{"compound": "GeNbCSn", "space_group": "P3m1", "method": "PET-MAD-S 1.6 (machine-learned potential)", "remark": "doubtful: it relaxed to a cell whose proportions differ from the given one's by over 8%", "V/N [Å^3/atom]": 19.0}
{"compound": "BaEuCoAgAs2", "space_group": "Pmm2", "system": "1 + 1 superlattice", "method": "MACE-MPA-0 (machine-learned potential)", "shear modulus (VRH average) [GPa]": 22.23, "Hill Young's modulus EH [GPa]": 58.12, "frequency of the highest optical mode at Γ in the computed cell [1/cm]": 197.0}
{"compound": "PtIrW2Mo2Nb2", "space_group": "P1", "system": "2 + 2 superlattice", "method": "PET-OMat-S (machine-learned potential)", "V/N [Å^3/atom]": 16.3}
{"compound": "PbSnGeSi", "space_group": "Pmm2", "system": "3 + 3 superlattice", "method": "PBEsol", "V/N [Å^3/atom]": 29.0}
{"compound": "NaAgCl2", "space_group": "Pmmm", "system": "3 + 3 superlattice", "method": "PBEsol", "εs": 9.1}
{"compound": "Sn2Co4VTi", "space_group": "P4/nmm", "system": "2 + 2 superlattice", "method": "PET-OMat-S (machine-learned potential)", "bulk modulus K [GPa]": 164}
{"compound": "WSeTe", "system": "nanosheet", "method": "LDA (VWN)", "theoretical Eg^dir [eV]": 1.469}
{"compound": "InCu2Sb", "space_group": "Pmn21", "method": "PBE", "theoretical density [g/cm³]": 7.966, "mean nearest-neighbour (NN) spacing [Å]": 2.622, "cell parameter a [Å]": 4.260, "unit cell dimension b [Å]": 6.917, "unit cell dimension c [Å]": 5.146, "mean interatomic distance between copper and its 9 nearest neighbouring atoms [Å]": 2.784}
{"compound": "zinc-blende AlP", "space_group": "F-43m", "method": "WC", "bulk modulus K [GPa]": 84, "measured": "bulk modulus 95 GPa"}
{"compound": "Sb2FeGaO6", "space_group": "R3", "method": "HSE03", "remark": "not the ground state", "maximum site-projected spin moment [μ_B]": 4.186}
{"compound": "Fe2Pd", "space_group": "I4/mmm", "method": "PBE", "near-Fermi-level density of states (DOS, window half-width ≈ 0.4 eV) [states/eV per atom]": 0.915, "spin polarization near the Fermi level [%]": -62.54, "maximum site-projected spin moment [μ_B]": 2.788}
{"compound": "ZrSSe", "system": "nanosheet", "method": "HSE06@PBE", "theoretical band gap [eV]": 1.52}